Calculated properties

Crystal & Space group & Case & Functional & Remark & Ionization energy [eV] \\
\hline
Ge2STe & Cm & (010) surface, 8.0 Å film & PBEsol & - & 4.85 \\
Sb2Se2Te & R3m & sheet, 3 layers & LDA & doubtful & 4.64 \\